Task: estimate the MACE-MPA-0+D3(BJ) (machine-learned potential) result for Al2GaP2As [P3m1].
Answer: energy of formation -0.5 eV/atom

Q: What does RPBE give for TaMnFe4 [P63mc] (remark: doubtful: it includes the strain energy of another functional's geometry)?
A: The energy of formation is 0.0 eV/atom.

Task: estimate the PBE result for YAl3N4 [Cmmm].
Answer: energy of formation -1.1 eV/atom

Task: estimate the PET-MAD-S 1.6+D3(BJ) (machine-learned potential) result for ordered Ba0.5Sr0.5Si2 [C2221].
Answer: energy of formation -0.5 eV/atom